Simulation summary

W4SiGe5 (space group Imm2) was studied in r2SCAN meta-GGA, where its enthalpy of formation equals 0.9 eV per atom.
A sheet of ZrS2 was studied in r2SCAN meta-GGA, where its EA equals 5.2 eV.
Within rigid-ion Morse (force field), MgZn2O3 (space group P3m1) (-3% uniaxial strain parallel to [1-100]) is found to have an energy relative to the unstrained structure of 3.115 meV atom⁻¹ and a stress along the uniaxial loading direction (positive for tension) of -2.720 GPa.
Within optB88-vdW, SrCl2 (space group Pnnm) (on the lattice of CaCl2) is found to have a lowest q = 0 optical phonon frequency ν_opt (minus sign if imaginary) of -37.37 cm^-1.
Sc3AlN4 (space group C2/m) (+6.75% shear, axes [100] and [010]) was studied in DFT (PBE), where its lowest q = 0 optical phonon frequency ν_opt (minus sign if imaginary) equals 150.7 cm^-1.
In2TeS (space group R-3m) was studied in DFT (PBEsol), where its mean density of states in a window of roughly ±0.2 eV centred on EF equals 0.515 states/eV per atom and its average Fermi velocity equals 6.980 10⁵ m/s.
Within MACE-MPA-0 (machine-learned potential), RuIrNiSi6 (space group Imm2) is found to have a bulk elastic modulus of 168 GPa.
HfZrTaN3 (space group P-3m1) was studied in DFT (PBEsol), where its enthalpy of formation equals -1.7 eV per atom.